GGA-PBEsol predicts that TiW₂AlC₂ (P6₃/mmc) ((0001) plane strained biaxially by +1.5%) has a cell volume per atom of 12.2 Å^3/atom. r²SCAN gives InSbSe₂ (R3̄m) a G_Hill of 22.37 GPa, a VRH Young's modulus of 56.61 GPa, an elastic stiffness constant C11 of 78.71 GPa, an elastic stiffness constant C12 of 23.70 GPa, an elastic stiffness constant C13 of 30.89 GPa and an elastic stiffness constant C33 of 44.36 GPa. BEEF-vdW predicts that CoMoSe₄ (P2/c) has a N(E) within ~0.4 eV of EF of 0.632 states/eV per atom. TASK predicts that LiNbO3-type ZnGeO3 (R3c) (at 3 GPa) has an electron effective mass m* of 0.29 m_0. r²SCAN gives TaNbW2C3 (R3m) a formation energy per atom of -0.24 eV/atom. r²SCAN predicts that Be2Ge2P3Sb (C2) has a bulk elastic modulus of 81 GPa. r²SCAN gives WCu₈ (I4/mmm) a N(E) within ~0.2 eV of EF of 0.442 states/eV per atom. PET-OMat-S+D3(BJ) (machine-learned potential) predicts that ordered InTe₀.₅Se₀.₅ (P6̄m2) has an elastic stiffness constant C44 of 7.51 GPa and a polycrystalline Poisson's ratio ν (Hill average) of 0.299.